Simulation summary

Task: estimate the DFT (r2SCAN) result for a Mg_Ge (q = 0) center in antifluorite magnesium germanide (24-atom supercell, Ge-rich conditions).
Answer: formation energy E_f 3.7 eV

Task: estimate the mBEEF result for a v_La (q = 0) center in lanthanum iridium zinc germanide La₂Ir₄ZnGe₃ (P4̄m2, #115) (relative to the pure elements, supercell of 30 atoms) (remark: doubtful: it includes the strain energy of another functional's geometry).
Answer: formation energy E_f 4.8 eV

Task: estimate the DFT (r2SCAN) result for a v_Ni (q = 0) center in ScNi₂Zn intermetallic (P4/mmm, #123) (relative to the pure elements, supercell of 32 atoms).
Answer: formation energy E_f 1.1 eV

Q: What does r2SCAN+SOC give for a neutral Lu vacancy in LuB2C (Pbam) (32-atom cell, from the pure elements) (remark: doubtful: it includes the strain energy of another functional's geometry)?
A: The formation energy E_f is 4.1 eV.

Q: What does hybrid DFT (HSE06) give for a neutral vanadium-on-tantalum antisite defect (site 2 of 2) in tantalum vanadium nitride Ta₃VN₄ (P6̄m2, #187) (relative to the pure elements, supercell of 32 atoms) (remark: doubtful: it includes the strain energy of another functional's geometry)?
A: The formation energy E_f is 0.2 eV.

Task: estimate the DFT (r2SCAN) result for a neutral Ta vacancy in TaCo2Al5 (I4/mmm) (40-atom cell, from the pure elements).
Answer: formation energy E_f 1.6 eV

Q: What does hybrid DFT (HSE06) give for a Ga_In (q = 0) center (site 3 of 3) in scandium indium gallium nitride Sc₃In₃Ga₂N₈ (Cm, #8) (relative to the pure elements, supercell of 48 atoms) (remark: doubtful: it includes the strain energy of another functional's geometry)?
A: The formation energy E_f is -0.7 eV.

Task: estimate the hybrid DFT (HSE06) result for a neutral Ir-on-Ta antisite in TaWIr6 (P4/mmm) (32-atom cell, from the pure elements) (remark: doubtful: it includes the strain energy of another functional's geometry).
Answer: formation energy E_f 3.8 eV

Q: What does r2SCAN+D3(BJ)-ATM give for a v_Ca (q = 0) center in calcium copper oxide CaCuO₂ (Cmcm, #63) (relative to the pure elements, supercell of 32 atoms)?
A: The formation energy E_f is 6.3 eV.

Q: What does DFT (PBEsol) give for an Y_Zn (q = 0) center in Y₃Zn₂Ga intermetallic (P4/mmm, #123) (relative to the pure elements, supercell of 24 atoms)?
A: The formation energy E_f is 2.0 eV.

Task: estimate the PET-MAD-S 1.6 (machine-learned potential) result for a Sc_Au (q = 0) center in Sc₃Au₂CuZn₃ intermetallic (P31m, #157) (relative to the pure elements, supercell of 27 atoms) (remark: doubtful: it relaxed to a cell whose proportions differ from the given one's by over 8%).
Answer: formation energy E_f 2.9 eV

Q: What does hybrid DFT (HSE06) give for a v_Ca (q = 0) center in calcium indium oxide Ca₆InO₈ (Fm3̄m, #225) (relative to the pure elements, supercell of 30 atoms) (remark: doubtful: it includes the strain energy of another functional's geometry)?
A: The formation energy E_f is 10.6 eV.

Q: What does hybrid DFT (HSE06) give for a Cd_Zn (q = 0) center (site 1 of 2) in cadmium zinc telluride CdZn₂Te₃ (C222₁, #20) (relative to the pure elements, supercell of 24 atoms) (remark: doubtful: it includes the strain energy of another functional's geometry)?
A: The formation energy E_f is 0.2 eV.

Q: What does hybrid DFT (HSE06) give for a Bi_Ta (q = 0) center in barium bismuth tantalum oxide Ba₂BiTaO₆ (R3̄, #148) (relative to the pure elements, supercell of 40 atoms) (remark: doubtful: it includes the strain energy of another functional's geometry)?
A: The formation energy E_f is 7.9 eV.

Q: What does hybrid DFT (HSE06) give for a neutral Ba vacancy in Ba2Ag6As5 (I4/mmm) (26-atom cell, from the pure elements) (remark: doubtful: it includes the strain energy of another functional's geometry)?
A: The formation energy E_f is 3.9 eV.

Task: estimate the MACE-MPA-0 (machine-learned potential) result for a neutral As-on-In antisite (site 3 of 4) in In4AlP2As3 (Imm2) (30-atom cell, from the pure elements).
Answer: formation energy E_f 1.4 eV

Q: What does DFT (r2SCAN) give for a v_Ca (q = 0) center (site 2 of 2) in SrCa₂LaIr intermetallic (P4/mmm, #123) (relative to the pure elements, supercell of 30 atoms)?
A: The formation energy E_f is 1.4 eV.

Task: estimate the MACE-MPA-0 (machine-learned potential) result for a v_C (q = 0) center (site 1 of 3) in niobium titanium carbide NbTi₅C₆ (P3̄m1, #164) (relative to the pure elements, supercell of 48 atoms).
Answer: formation energy E_f 0.8 eV

Task: estimate the DFT (PBEsol) result for a v_Mg (q = 0) center (site 2 of 2) in magnesium cadmium zinc oxide Mg₂CdZnO₄ (P4/mmm, #123) (relative to the pure elements, supercell of 32 atoms) (remark: doubtful).
Answer: formation energy E_f 6.9 eV

Task: estimate the DFT (r2SCAN) result for a neutral Cu vacancy in Hf4PdCu (Cmmm) (36-atom cell, from the pure elements).
Answer: formation energy E_f 1.3 eV

Task: estimate the r2SCAN+D3(BJ)-ATM result for a v_Ga (q = 0) center in Zr₆AuGa intermetallic (Pm3̄, #200) (relative to the pure elements, supercell of 32 atoms).
Answer: formation energy E_f 4.4 eV

Q: What does rev-vdW-DF2 give for a neutral Ba vacancy in BaYIn2 (P4/mmm) (32-atom cell, from the pure elements) (remark: doubtful: it includes the strain energy of another functional's geometry)?
A: The formation energy E_f is 1.8 eV.

Task: estimate the PET-OMat-S (machine-learned potential) result for a neutral S-on-Te antisite (next to 2 Nb and 1 W) in a sheet of NbWS2Te2 (36-atom cell, from the pure elements).
Answer: formation energy E_f -0.9 eV

Task: estimate the DFT (PBEsol) result for a neutral Sn-on-Pd antisite in SrPdSn3 (I4mm) (25-atom cell, from the pure elements).
Answer: formation energy E_f 2.5 eV